## Hg3BeS2Se2 (Fmm2, No. 42), (001) in-plane biaxial strain of -2%
SevenNet-0+D3(BJ) (machine-learned potential) results
softest optical mode frequency at q = 0 (negative if unstable): 19.63 cm-1

## As4Se3Te3 (Cm, No. 8), (100) in-plane biaxial strain of -1%
r2SCAN+D3(BJ) results
softest optical mode frequency at q = 0 (negative if unstable): 30.08 cm-1

## Ru2Gd (Fd-3m, No. 227)
MACE-MPA-0 (machine-learned potential) results
remark: not the ground state
softest optical mode frequency at q = 0 (negative if unstable): 69.57 cm-1

## SrPAs (Cmcm, No. 63)
PET-OMat-S (machine-learned potential) results
softest optical mode frequency at q = 0 (negative if unstable): -390.8 cm-1

## Al2In3As3Sb2 (R3m, No. 160), (10-10) in-plane biaxial strain of +1.5%
DFT-r2SCAN results
softest optical mode frequency at q = 0 (negative if unstable): 30.47 cm-1

## InSc2N (P6_3/mmc, No. 194)
PET-OMat-S (machine-learned potential) results
softest optical mode frequency at q = 0 (negative if unstable): 56.87 cm-1

## AuK2F (R-3m, No. 166)
DFT-PBEsol results
softest optical mode frequency at q = 0 (negative if unstable): 69.57 cm-1

## Ag4SnSb (P4/mmm), +1.5% biaxial strain in the (110) plane, other dimensions held
DFT-HSE06 results
softest optical mode frequency at q = 0 (negative if unstable): 39.63 cm-1

## Mo3W (Cmmm, No. 65)
PET-MAD-S 1.6 (machine-learned potential) results
softest optical mode frequency at q = 0 (negative if unstable): 91.86 cm-1

## VCoGe (P63/mmc), -2.4% biaxial strain in the (0001) plane, other dimensions held
PET-OMAD-S (machine-learned potential) results
softest optical mode frequency at q = 0 (negative if unstable): 104.5 cm-1

## ZnS (P42/mnm)
DFT-PBEsol results
softest optical mode frequency at q = 0 (negative if unstable): 29.97 cm-1
mean high-frequency relative permittivity: 5.759
mean phonon thermal conductivity κph at a temperature of 300 K: 16.51 W m⁻¹ K⁻¹
phonon thermal conductivity perpendicular to the c-axis at 300 K: 14.57 W m⁻¹ K⁻¹
average lattice thermal conductivity of the isotopically pure crystal at 300 K: 17.40 W m⁻¹ K⁻¹
long-wavelength refractive index n∞ averaged over polarisation directions: 2.400
lab value: ZnS (phase not stated): electronic permittivity 5.14 (298 K), thermal conductivity 0.27 W/(cm K) (300 K, pulse method); ZnS (wurtzite, P63mc): thermal conductivity 27 W/(m K) (in the basal plane); ZnS (zincblende, F-43m): refractive index 2.25 (at 10600 nm)

## 2H-SiC, +3.6% shear, axes [11-20] and [1-100]
Tersoff (force field) results
softest optical mode frequency at q = 0 (negative if unstable): 340.4 cm-1